First-principles data

In2GaBP4 [Pm] / PBE / a-axis lattice constant: 6.472 angstrom / unit cell dimension b: 3.861 angstrom / c-axis lattice parameter: 6.717 angstrom / density: 4.295 g/cc / average nearest-neighbor distance ⟨d_NN⟩: 2.239 angstrom / conventional unit cell angle β: 90.11 deg
Cr2Ca2O5 [Pbam], ε_biax = +2% in the (001) plane / r2SCAN (remark: not the ground state) / a-axis lattice constant: 5.456 angstrom / unit cell dimension b: 10.23 angstrom / c-axis lattice parameter: 3.848 angstrom / density: 4.085 g/cc / average nearest-neighbor distance ⟨d_NN⟩: 2.016 angstrom / shortest center-to-vertex distance in the O coordination polyhedron: 1.878 angstrom
In2NSb [R3m], -0.75% strain applied along the [11-20] axis / r2SCAN / a-axis lattice constant: 3.952 angstrom / c-axis lattice parameter: 21.46 angstrom / density: 6.305 g/cc / average nearest-neighbor distance ⟨d_NN⟩: 2.349 angstrom / shortest center-to-vertex distance in the Sb coordination polyhedron: 2.760 angstrom / longest Sb–neighbour distance in the first coordination sphere: 2.929 angstrom
alpha-quartz germanium oxide [P3221], ε_biax = +0.75% in the (11-20) plane / PBE / a-axis lattice constant: 5.110 angstrom / c-axis lattice parameter: 5.809 angstrom / density: 3.993 g/cc / average nearest-neighbor distance ⟨d_NN⟩: 1.767 angstrom / shortest center-to-vertex distance in the Ge coordination polyhedron: 1.766 angstrom / longest Ge–neighbour distance in the first coordination sphere: 1.772 angstrom [experiment: unstrained GeO2 (hexagonal, α-quartz type, P3121): density 4.228 g/cm³; unstrained GeO2 (α, quartz type (C8), P3121): a = 4.99, c = 5.65 Å]